First-principles data

LDA gives tetragonal MgGa2SnN4 [#121] a hole effective mass (harmonic mean over directions) of 0.369 m0.

r2SCAN gives cubic LuNi [#221] (on the lattice of ScNi) an average nearest-neighbor distance ⟨dNN⟩ of 2.725 Å and an average of the 8 shortest interatomic distances from the Lu site of 2.725 Å.

LDA predicts that monoclinic Cd3SeTe2 [#15] (remark: doubtful: it includes the strain energy of another functional's geometry) has a formation enthalpy of -0.30 eV per atom.

HSE06 predicts that tetragonal Ti6Mo2Cu3Ni [#107] has a N(E) within ~0.4 eV of EF of 0.783 states/eV per atom.

PBEsol gives hexagonal LaIrSb [#194] a wavenumber of the lowest-lying optical phonon at the Brillouin zone centre (negative if imaginary) of 51.29 1/cm.

BEEF-vdW predicts that cubic MgHfRuPt [#216] has a N(E) within ~0.2 eV of EF of 0.183 states/eV per atom and an average band velocity magnitude at EF of 4.303 10⁵ m/s.

HSE12s+SOC predicts that InAl3N3As [R3m] (-0.75% biaxial strain in the (0001) plane) has a N(E) within ~0.2 eV of EF of 0.070 states/eV per atom, an E(ε) − E(0) of 1.382 meV/atom and a direction-averaged in-plane stress σip (positive for tension) of -2.203 GPa.

HSE06 gives ZnCd2Se3 [P3m1] (-2% uniaxial strain along [0001]) (remark: without LO-TO splitting) a highest phonon wavenumber at q = 0 (without LO–TO splitting) of 235 1/cm.

HSE06 predicts that rhombohedral Y6MoO12 [#148] (+4.5% shear strain between [11-20] and [1-100]) has a theoretical energy gap of 3.63 eV.

HSE06 gives monoclinic Y2Ga2AlBAs6 [#5] (remark: doubtful: the cell and its end members may not have kept one structure) a mixing enthalpy with respect to C2221 YGaAlAs3 and C2221 YGaBAs3 of -4.053 meV/atom.

PBEsol gives SrPt2Ga3 [P6/mmm] a single-crystal elastic constant C33 of 225.8 GPa, a single-crystal elastic constant C44 of 39.76 GPa, a Hill-averaged Poisson ratio of 0.341, a longitudinal wave velocity of the polycrystalline aggregate of 3.926 km/s, a transverse wave speed cT in a polycrystalline solid of 1.931 km/s and a Debye temperature (elastic) of 244.4 K.

PBEsol gives rhombohedral Ti4MoV3C4 [#160] a N(E) within ~0.4 eV of EF of 0.858 states/eV per atom.